| Compound | Space group | Case | Theory | Result |
|---|---|---|---|---|
| SrCa₂V₂O₈ | R-3 | - | r2SCAN+U | four-phonon contribution to the total scattering rate of heat-carrying phonons at 300 K (BTE, r2SCAN+U) 25.8 % |
| CoSn(PO₄)₂ | C2/m | temperature: 300, grain: 50 | r2SCAN+U | four-phonon contribution to the total scattering rate of heat-carrying phonons at 300 K (BTE, r2SCAN+U) 8.6 %; phonon mean free path at 50% cumulative lattice thermal conductivity at 300 K (BTE, r2SCAN+U) 33.6 nm; fraction of bulk lattice thermal conductivity retained at a grain size of 50 nm (300 K, r2SCAN+U) 56.9 % |
| MoBr₃ (molybdenum tribromide) | P6₃/mcm | - | r2SCAN+U+rVV10 | four-phonon contribution to the total scattering rate of heat-carrying phonons at 300 K (BTE, r2SCAN+U) 25.9 %; phonon mean free path at 50% cumulative lattice thermal conductivity at 300 K (BTE, r2SCAN+U) 16.2 nm |
| corundum-type gallium oxide | - | - | r2SCAN+U | four-phonon contribution to the total scattering rate of heat-carrying phonons at 300 K (BTE, r2SCAN+U) 4.8 % |
| Mg₃₀ZnSnO₃₂ | P4/mmm | - | r2SCAN+U | four-phonon contribution to the total scattering rate of heat-carrying phonons at 300 K (BTE, r2SCAN+U) 4.1 % |
| Ca2TaMoO6 | P21/c | temperature: 300 | r2SCAN+U | four-phonon contribution to the total scattering rate of heat-carrying phonons at 300 K (BTE, r2SCAN+U) 7.5 %; phonon mean free path at 50% cumulative lattice thermal conductivity at 300 K (BTE, r2SCAN+U) 38.9 nm; r2SCAN+U isotope effect P = κ_pure/κ_nat − 1 on the lattice thermal conductivity at 300 K 0.44 % |
| Fe₂GeO₄ (iron orthogermanate) | Fd-3m | - | r2SCAN+U | four-phonon contribution to the total scattering rate of heat-carrying phonons at 300 K (BTE, r2SCAN+U) 3.1 %; r2SCAN+U isotope effect P = κ_pure/κ_nat − 1 on the lattice thermal conductivity at 300 K 0.89 % |
| Cu2CdO4 | I41/a | - | r2SCAN+U | four-phonon contribution to the total scattering rate of heat-carrying phonons at 300 K (BTE, r2SCAN+U) 5.6 %; r2SCAN+U isotope effect P = κ_pure/κ_nat − 1 on the lattice thermal conductivity at 300 K 1.3 % |
| MgNi4O8 | Imm2 | temperature: 300 | r2SCAN+U | four-phonon contribution to the total scattering rate of heat-carrying phonons at 300 K (BTE, r2SCAN+U) 1.0 %; phonon mean free path at 50% cumulative lattice thermal conductivity at 300 K (BTE, r2SCAN+U) 79.0 nm |
| LiNiTiO₄ | Imma | temperature: 300 | r2SCAN+U | four-phonon contribution to the total scattering rate of heat-carrying phonons at 300 K (BTE, r2SCAN+U) 16.0 %; phonon mean free path at 50% cumulative lattice thermal conductivity at 300 K (BTE, r2SCAN+U) 17.1 nm |
| CaFe₃O₅ | Cmcm | temperature: 300 | r2SCAN+U | four-phonon contribution to the total scattering rate of heat-carrying phonons at 300 K (BTE, r2SCAN+U) 8.4 %; phonon mean free path at 50% cumulative lattice thermal conductivity at 300 K (BTE, r2SCAN+U) 22.6 nm |
| NiGeTeO₆ | P4₂nm | temperature: 300 | r2SCAN+U | four-phonon contribution to the total scattering rate of heat-carrying phonons at 300 K (BTE, r2SCAN+U) 3.8 %; phonon mean free path at 50% cumulative lattice thermal conductivity at 300 K (BTE, r2SCAN+U) 93.7 nm |
| TlMn₂Cl₆ | P-31m | - | r2SCAN+U+rVV10 | four-phonon contribution to the total scattering rate of heat-carrying phonons at 300 K (BTE, r2SCAN+U) 16.0 %; phonon mean free path at 50% cumulative lattice thermal conductivity at 300 K (BTE, r2SCAN+U) 6.4 nm |
| W₃TeO₁₂ | P1 | - | r2SCAN+U | four-phonon contribution to the total scattering rate of heat-carrying phonons at 300 K (BTE, r2SCAN+U) 4.4 % |
| Ca₂VO₃ | C2/m | temperature: 300 | r2SCAN+U | four-phonon contribution to the total scattering rate of heat-carrying phonons at 300 K (BTE, r2SCAN+U) 4.7 %; phonon mean free path at 50% cumulative lattice thermal conductivity at 300 K (BTE, r2SCAN+U) 85.5 nm |
| CsCu₃O₂ | P-3m1 | - | r2SCAN+U | four-phonon contribution to the total scattering rate of heat-carrying phonons at 300 K (BTE, r2SCAN+U) 19.3 % |